First-principles data

## electron-induced heterolytic cleavage NbH2 → NbH⁺ + H⁻ in the gas phase
ωB97M-V//ωB97X-D3(BJ) results
remark: not checked against measurements
thermochemical onset at 0 K: 8.91 eV

## Co at the coincidence interface of Cu(111) with Ta-terminated WC-type TaN(0001), substituting on the most compressed Cu site, one solute atom per 0.66 nm², matched at 4:3 surface cells, rotated by 30°, TaN strained by -0.6% and -0.6%
r2SCAN results
remark: not checked against measurements; an idealized interface, with no sites tried inside the TaN
ΔE_seg (bulk Cu substitutional reference, negative = exothermic segregation): -0.03 eV

## Al3Ti (I4/mmm, no. 139), ruthenium on the titanium site
PBEsol on r²SCAN geometries results
remark: not checked against measurements
defect formation energy of dissolved Ru, chemical potentials fixed by bulk Ru and bulk Ti: 0.17 eV

## diamond cubic Si, substitutional iron, 0 charge state, spin-2, near-Cs symmetry
HSE06 results
total spin population on the Fe atoms: 3.62 electrons
total spin population on the Si atoms: 0.38 electrons